FeNa₂O₃ (Cmc2₁), +1% biaxial strain in (001), no Poisson relaxation
functional: PBE0
net magnetization: 0.00 Bohr magnetons per atom

FeLiO₆Si₂ (C2/c)
functional: PBE+U
net magnetization: 0.00 Bohr magnetons per atom